Computed values

DFT (r2SCAN) predicts that Gd3CI3 (space group P21/m) has a density of states within about 0.4 eV of the Fermi level of 0.332 states/eV per atom, a spin polarisation near the Fermi level of -24.85 % and a largest spin moment on one atom of 6.875 μB. vdW-DF-cx gives monoclinic Ta₂Re₂W₃ (space group Cm) a density of states within about 0.4 eV of the Fermi level of 0.526 states/eV per atom. rVV10 gives the neutral V_S defect (site 5 of 5) in monoclinic Pt₄S₅Te₃ (space group Pm) (cell size N_atoms = 24) a density of states within about 0.4 eV of the Fermi level of 0.350 states/eV per atom. N12 predicts that the neutral V_Ge defect in hexagonal LaAl₃Ge₂ (space group P6₃/mmc) (cell size N_atoms = 48) has a density of states within about 0.4 eV of the Fermi level of 0.472 states/eV per atom.